Crystal & Space group & Case & Theory & Remark & Result \\
\hline
Ta$_{3}$Nb$_{2}$ & I4/mmm, no. 139 & neutral Nb vacancy, 25-atom simulation cell & DFT-PBEsol & - & mean density of states in a window of roughly ±0.4 eV centred on E$_{F}$ 1.329 states/eV per atom \\
Au$_{3}$Zn & P-6m2, no. 187 & - & HSEsol & - & mean density of states in a window of roughly ±0.2 eV centred on E$_{F}$ 0.279 states/eV per atom; mean carrier speed at the Fermi energy 10.97 10⁵ m/s \\
CsRbPdSe$_{2}$(100) surface & Imm2, no. 44 & 3.8 Å thick film & DFT (r2SCAN) & - & ionization energy 3.49 eV \\
In3GaAl4P8 & P3m1 & Ge substituting for Al (site 2 of 4), 1 in 12 & DFT (r2SCAN) & doubtful & total spin magnetic moment of the cell 0.250 μ_B; max. atomic spin moment m$_{s}$ 0.038 μ_B \\